Calculated properties

At the r2SCAN+rVV10 level, the band of the O-H stretch of weakly hydrogen-bonded OH bonded to Si (the lower in wavenumber of 2 such; 3 modes per cell) at the reacting site before the step O-SiMe3* + WF6 → O-WF5* + SiMe3F (earlier: SiMe3(NMe2) binds at O-H and loses NMe2 as HNMe2) on hydroxylated (101) face of α-cristobalite SiO₂ with 4.9 OH nm⁻² present as single silanols (cell area 1.6 nm²) (remark: such values missed their lab check in r2SCAN+rVV10) shows a harmonic band position averaged over modes with intensities as weights of 3692 cm-1 and an ω_harm (D in place of H) of 2689 cm-1.